{"formula": "Cs₂PbBr₂ClI", "sg": "I4mm, #107", "xc": "LDA", "remark": "doubtful", "mean electronic dielectric constant ε∞": 3.829, "long-wavelength refractive index n∞ averaged over polarisation directions": 1.957}
{"formula": "SnSi₃O₈", "sg": "Pmmm, #47", "xc": "LDA", "vt (polycrystal) [km s⁻¹]": 5.557, "θD from the mean sound velocity [K]": 891.0}
{"formula": "InAl₄P₅", "sg": "Imm2, #44", "xc": "PBEsol", "directionally averaged hole effective mass (harmonic mean) [m₀]": 0.455, "isotropic shear modulus μ (Hill approximation) [GPa]": 42.73, "Young's modulus (Voigt–Reuss–Hill average) [GPa]": 109.3, "Poisson's ratio (Hill)": 0.279, "Vickers hardness (empirical model) [GPa]": 6.452}
{"formula": "Ag₂Cu₃Al₂", "sg": "C2/m, #12", "xc": "r2SCAN", "a-axis length [Å]": 9.244, "cell parameter along the b axis [Å]": 2.965, "lattice parameter c [Å]": 7.141, "ρ [g/cc]": 7.823, "mean nearest-neighbour distance [Å]": 2.546, "lattice parameter β (conventional cell) [°]": 93.28}
{"formula": "K₂LaBiS₄", "sg": "P2/m, #10", "xc": "WC", "computed lowest direct bandgap [eV]": 2.156}
{"formula": "InB₃As₄", "sg": "P4̄m2, #115", "xc": "RPA@r2SCAN", "remark": "doubtful: it includes the strain energy of another functional's geometry", "E_form [eV/atom]": 0.04}
{"formula": "InGaAlAs₃", "sg": "P3m1, #156", "xc": "GFN1-xTB (tight binding)", "elastic tensor component C44 [GPa]": 12.43, "Poisson's ratio (Hill)": 0.368, "Vickers hardness (empirical model) [GPa]": 2.640, "polycrystalline longitudinal sound velocity [km s⁻¹]": 4.065, "vt (polycrystal) [km s⁻¹]": 1.858, "θD from the mean sound velocity [K]": 216.6}
{"formula": "Li₂CaLa₃Co₃Cu₃", "sg": "C2, #5", "xc": "optB88-vdW", "remark": "doubtful: it includes the strain energy of another functional's geometry", "formation energy referenced to the Amm2 phases of CaLaCoCu and LiLaCoCu [meV/atom]": 12.62}
{"formula": "Mg₂Zn₂S₃Te", "sg": "R3m, #160", "case": "under biaxial strain of +1.5% in the (0001) plane", "xc": "BLYP", "average volume per atom [Å^3/atom]": 25.6}
{"formula": "Na₂CaCl₄", "sg": "C2/m, #12", "xc": "PBEsol", "static εr": 6.0}
{"formula": "CsSnBr₃", "sg": "R3̄c, #167", "xc": "B3LYP", "average volume per atom [Å^3/atom]": 42.1}
{"formula": "Mg₃PtGa₃Ge₂", "sg": "P6̄2m, #189", "xc": "HISS", "computed energy gap [eV]": 0.00}
{"formula": "SnSe", "sg": "Fmm2, #42", "xc": "rVV10", "density of states within about 0.2 eV of the Fermi energy [states/eV per atom]": 0.062}
{"formula": "Mg₃BN₃", "sg": "P4/mmm, #123", "xc": "DD-r2SCANH", "computed lowest direct bandgap [eV]": 2.188}
{"formula": "InGaAlSb₂As", "sg": "Cc, #9", "xc": "PBEsol", "frequency of the highest optical mode at Γ in the computed cell [1/cm]": 329.8, "formation energy referenced to the Cc phases of InGaAlAs₃ and InGaAlSb₃ [meV/atom]": 5.877, "directionally averaged hole effective mass (harmonic mean) [m₀]": 0.061}
{"formula": "AgZnAsS₄", "sg": "I4̄, #82", "xc": "PBEsol", "lowest zone-center optical phonon frequency (negative if imaginary) [1/cm]": 58.55, "mean electronic dielectric constant ε∞": 8.646, "long-wavelength refractive index n∞ averaged over polarisation directions": 2.941, "optical birefringence (extraordinary minus ordinary)": -0.022}
{"formula": "KNa₂MgH₅", "sg": "Immm, #71", "xc": "r2SCAN", "remark": "without LO-TO splitting", "highest optical phonon frequency at Γ [1/cm]": 1433}
{"formula": "SrNiCuAl", "sg": "R3m, #160", "xc": "r2SCAN", "ρ [g/cc]": 4.832, "mean nearest-neighbour distance [Å]": 2.576, "a-axis length [Å]": 4.211, "lattice parameter c [Å]": 15.90, "mean distance between the aluminum site and the 6 closest atoms [Å]": 2.454}
{"formula": "TiNbVW", "sg": "F4̄3m, #216", "case": "under an applied pressure of 6 GPa", "xc": "r2SCAN", "average volume per atom [Å^3/atom]": 15.4}
{"formula": "Be₃Zn₅S₇Se", "sg": "P3m1, #156", "xc": "HSE06", "computed lowest direct bandgap [eV]": 3.161}
{"formula": "Ga₂Al₂PBi₃", "sg": "R3m, #160", "xc": "LDA", "average volume per atom [Å^3/atom]": 27.8}
{"formula": "sinoite (Si₂N₂O)", "case": "under biaxial strain of +1.5% in the (001) plane", "xc": "r2SCAN", "remark": "without LO-TO splitting", "highest optical phonon frequency at Γ [1/cm]": 1057}
{"formula": "C49 HfSi₂", "case": "under an applied pressure of 16 GPa", "experiment": "HfSi2 (Cmcm) at ambient pressure: band gap = 0 eV (metallic, no gap)", "xc": "AM05", "computed energy gap [eV]": 0.00}
{"formula": "ZrTi3Pd2", "sg": "Amm2", "xc": "PET-OMat-S (machine-learned potential)", "average volume per atom [Å^3/atom]": 17.2}
{"formula": "Mg₂Zn₂SeTe₃", "sg": "P4̄m2, #115", "case": "in the unit cell of Cd₂Zn₂SeTe₃", "xc": "vdW-DF", "computed lowest direct bandgap [eV]": 1.367}
{"formula": "Ir₂GaAl", "sg": "P4/mmm, #123", "xc": "r2SCAN", "elastic tensor component C13 [GPa]": 223.7, "elastic tensor component C33 [GPa]": 304.7, "elastic tensor component C44 [GPa]": 108.1, "Poisson's ratio (Hill)": 0.370, "polycrystalline longitudinal sound velocity [km s⁻¹]": 4.861, "vt (polycrystal) [km s⁻¹]": 2.208}
{"formula": "RhInO4", "sg": "P21/c", "xc": "rMS-RPBEl", "computed energy gap [eV]": 0.00}
{"formula": "BaSr₂WO₆", "sg": "C2/m, #12", "xc": "r2SCAN", "mean interatomic distance between barium and its 5 nearest neighbouring atoms [Å]": 2.594, "mean interatomic distance between strontium and its 5 nearest neighbouring atoms [Å]": 2.524}
{"formula": "ReFe₄", "sg": "I4/mmm, #139", "xc": "PBEsol", "computed energy gap [eV]": 0.00}
{"formula": "BaAg₂Sn₃", "sg": "P6/mmm, #191", "xc": "r2SCAN+D3(BJ)-ATM", "remark": "doubtful", "density of states within about 0.2 eV of the Fermi energy [states/eV per atom]": 0.397}
{"formula": "Mo₂RuRh₃Si₂", "sg": "I4mm, #107", "case": "uniaxial [110] strain of -1.6%", "xc": "PBEsol", "computed energy gap [eV]": 0.00}
{"formula": "BaGeAs₂O₈", "sg": "C2/m, #12", "case": "under biaxial strain of +1% in the (001) plane", "xc": "DD-r2SCANH", "computed energy gap [eV]": 6.92}